First-principles data

* triclinic Pd₂ClF₃ (P1̄, No. 2): r²SCAN linear response, mean field mean-field T_N from linear-response exchange constants 435 K
* tetragonal MnSrSi (P4/nmm, No. 129), transition: Néel: PBE linear response, mean field mean-field T_N from linear-response exchange constants 672 K
* tetragonal PdNiRb₂F₆ (P4/mmm, No. 123): r²SCAN linear response, mean field mean-field T_N from linear-response exchange constants 718 K
* orthorhombic Co₂CaSrO₅ (Pmmm, No. 47): r²SCAN linear response, mean field mean-field T_N from linear-response exchange constants 1206 K